α-cristobalite SiO₂(101) slab with 4.9 single Si–OH groups per square nanometer of surface, reaction O-H* + BCl3 + MeNH2 → O-BCl2* + MeNH2·HCl (first ligand exchange), 1.63 nm² cell | r2SCAN+rVV10 (remark: the saddle covers only a later part of the step) | TS bond length of the new B-O bond 1.36 Å | TS bond length of the scissile O-H bond 4.67 Å | TS bond length of the scissile B-Cl bond 2.26 Å